[PBEsol] VSr2S4 (I4/mmm, #139): density of states within about 0.2 eV of the Fermi energy = 0.399 states/eV per atom, DOS spin polarization near EF = 72.32 %, maximum site-projected spin moment = 0.600 μ_B
[PET-OMAD-S (machine-learned potential)] CaC2 (I4/mmm), -2.4% biaxial strain in the (110) plane: strain energy = 11.69 meV/atom, average in-plane stress (σxx + σyy)/2 (tensile > 0) = -5.454 GPa
[PBEsol] Mo2Sb3 (R-3c, #167): length of lattice vector a = 6.241 Å, unit-cell parameter c = 19.85 Å, density = 8.290 g/cm³, average nearest-neighbour interatomic distance = 2.660 Å
[r2SCAN-L] MoMg3N3 (Cmcm, #63), +1.6% biaxial strain in the (001) plane: density of states within about 0.4 eV of the Fermi energy = 0.117 states/eV per atom, strain energy = 4.700 meV/atom, average in-plane stress (σxx + σyy)/2 (tensile > 0) = 4.352 GPa
[PET-OMat-S (machine-learned potential)] B3AlAs4 (Amm2, #38): bulk modulus B0 = 103 GPa
[rVV10] AgSb2F12 (P-1), +1.6% biaxial strain in the (001) plane, other dimensions held: strain energy = 0.880 meV/atom, average in-plane stress (σxx + σyy)/2 (tensile > 0) = 0.630 GPa
[HSE06] BeCu2SnSe4 (Aem2) (remark: doubtful: it includes the strain energy of another functional's geometry): E_f = -0.45 eV per atom
[PBEsol+D3(BJ)] CdMgLi2P2 (P-4m2, #115): harmonic mean of the directional hole effective masses = 0.286 m_e
[HSE06] V2SrO5 (Pmmn, #59): computed bandgap energy = 3.33 eV
[PBEsol] NbRb3SeTe3 (R3m, #160) (remark: without LO-TO splitting): top zone-centre optical mode = 315 cm-1
[r2SCAN+D3(BJ)] C22H14N2 (P2_1/c, #14), at 1.5 GPa: computed bandgap energy = 2.16 eV
[HSE06] Pb6S5Se (C2/m, #12), +1.6% uniaxial strain along [100], other dimensions held: computed minimum direct band gap = 0.926 eV, strain energy = 1.943 meV/atom, σ (uniaxial, tension positive) = 1.483 GPa